Compound, Space group, System, Theory, Remark, Local spin population from Voronoi analysis [electrons], d-orbital spin population in the atom's PAW sphere [electrons]
monoclinic HfO2, P21/c, "Y on Hf's site next to interstitial H, charge -1, spin 1/2, about C1 symmetry, nucleus: Hf with 7 O at 2.04 to 2.26 Å, 5.64 Å from the atom with the most spin", DFT-HSE06, this charge is never the stable one, 0.009, 0.008